Within r2SCAN+rVV10//rev-vdW-DF2, the reaction CH2C(O)CHC(CH2)O* → CH2CCHC(CH2)O* + O* on Mo(111) (remark: the same calculation in rev-vdW-DF2 missed its lab check) is found to have a forward barrier Ea,fwd, referenced to the adsorbed reactant of 0.88 eV.

SiHOC(CF3)(CHC(CF3)(O))(a) → SiOC(CF3)(CHC(CF3)(O))(a) + H(a) on rhodium(111) was studied in r2SCAN+rVV10//rev-vdW-DF2 (remark: the same calculation in rev-vdW-DF2 missed its lab check; the slab's lower magnetic state isn't used), where its forward barrier Ea,fwd, referenced to the adsorbed reactant equals 0.09 eV.

Within RPBE//rev-vdW-DF2, the reaction AlH2(acac)* → AlH(acac)* + H* on Ru(0001) (acac: acetylacetonate) is found to have a forward barrier Ea,fwd, referenced to the adsorbed reactant of 0.08 eV and an energy of the activated complex relative to the reactant in the gas phase of -2.09 eV.

the reaction Al(Cp)* → Al* + (Cp)* on Al/Ni-terminated NiAl(110) was studied in r2SCAN+rVV10//rev-vdW-DF2 (remark: the same calculation in rev-vdW-DF2 missed its lab check), where its forward barrier Ea,fwd, referenced to the adsorbed reactant equals 1.89 eV and its energy of the activated complex relative to the reactant in the gas phase equals -0.98 eV.

Within r2SCAN+rVV10//rev-vdW-DF2, the reaction Ir(C2H4)2(Cp)* → Ir(C2H4)(Cp)* + C2H4* on Ir(211) (remark: the same calculation in rev-vdW-DF2 missed its lab check; it probably has a faster way to split) is found to have a forward barrier Ea,fwd, referenced to the adsorbed reactant of 0.45 eV and an energy of the activated complex relative to the reactant in the gas phase of -3.83 eV.

O loss from MoOCl2* to give MoCl2* and O* on the Si-terminated (10-11) facet of hexagonal-phase MoSi2 was studied in rev-vdW-DF2 (remark: this method missed its lab check), where its forward barrier Ea,fwd, referenced to the adsorbed reactant equals 1.19 eV.

Within RPBE//rev-vdW-DF2, the reaction SiI2N(C(CH3)(NCH3))(CH3)* → Me-amd* + SiI2* on Ru/Si-terminated CsCl-type RuSi(110) (Me-amd: N,N'-dimethylacetamidinate) (remark: further bonds break past the saddle) is found to have a forward barrier Ea,fwd, referenced to the adsorbed reactant of 0.55 eV.

Within optB88-vdW//rev-vdW-DF2, SiBrI3(ads) → SiBrI2(ads) + I(ads) on Si-terminated C54-phase TiSi2(111) (remark: the same calculation in rev-vdW-DF2 missed its lab check) is found to have a forward barrier Ea,fwd, referenced to the adsorbed reactant of 0.12 eV and an energy of the activated complex relative to the reactant in the gas phase of -0.72 eV.

Cl–H bond cleavage in adsorbed HCl, leaving Cl* and H*, on NbSi2(10-12) with Si termination was studied in r2SCAN+rVV10//rev-vdW-DF2 (remark: the same calculation in rev-vdW-DF2 missed its lab check; the saddle has no imaginary mode on a rigid slab; the saddle is mainly another motion than the bond's breaking), where its forward barrier Ea,fwd, referenced to the adsorbed reactant equals 0.02 eV and its energy of the activated complex relative to the reactant in the gas phase equals -0.21 eV.